Computed values

At the DFT-PBE level, V3Cu3Sn2 (P-6m2, hexagonal) shows a DOS(EF) of 0.791 states/eV per atom.